Calculated properties

otherwise H-terminated Si(001)-(2×1), reaction AsH2* + H* → AsH* + H2(g) (elimination from an adsorbed fragment; the group's H leaves with the other site's H, and its As atom bonds to that site) at the two atoms of one dimer (Si-AsH2 and Si-H), 2.36 nm² cell | rev-vdW-DF2//r2SCAN+rVV10 (remark: not checked against measurements) | net reaction energy to the desorbed, separated products: 0.85 eV | surface reaction energy excluding product desorption: 0.79 eV | desorption energy of the gaseous product: 0.06 eV
freestanding Hf$_{0.5}$Zr$_{0.5}$O$_2$ membrane with (100) faces and 6 cation layers, derived from the polar oIII polymorph (Pca2_1), polar axis c, Hf and Zr in alternate planes, at +3% biaxial strain, bare | r2SCAN+rVV10 (remark: not checked against measurements; it may have no barrier to the lower form; only metastable) | effective coordination number in cation layer 1, counted from the positively polarized surface: 4.9 | effective coordination number in cation layer 2, counted from the positively polarized surface: 6.8 | effective coordination number in cation layer 3, counted from the positively polarized surface: 6.7 | effective coordination number in cation layer 4, counted from the positively polarized surface: 6.5 | effective coordination number in cation layer 5, counted from the positively polarized surface: 6.0 | effective coordination number in cation layer 6, counted from the positively polarized surface: 4.8
rearranged model of F-containing a-HfO$_2$ with O replaced at an areal density of 5.0 nm⁻² by 2 F per O, 1.20 nm² cell | r2SCAN+rVV10 (remark: a rebuilt layer, which a real surface needn't reach; one patch of a glass that a learned potential made) | valence-band maximum (VBM) of the upper half-slab on the absolute vacuum scale: -8.40 eV | LUMO energy of the top half of the slab with respect to the vacuum level: -4.21 eV
gas-phase reaction RhCl(CO)2 → RhCl(CO) + CO | optB88-vdW//PBE0-D3(BJ) (remark: not checked against measurements; spin-orbit coupling is treated only roughly) | reaction enthalpy at 298 K: 246.7 kJ/mol